rev-vdW-DF2 run on reaction Rh(CH3C(O)CHC(CH2)O)(acac)2* → Rh(acac)2* + CH3C(O)CHC(CH2)O* on Rh(111) precovered with 15.9 Si per nm², 1.57 nm² cell, acac: acetylacetonate (remark: the saddle has no imaginary mode on a rigid slab; the saddle is mainly another motion than the bond's breaking) finished: length of the breaking Rh-O bond in the transition state = 2.42 Å, q_Bader(ads) at the TS = -5.43 e, change in forward activation energy on including zero-point energy = -0.01 eV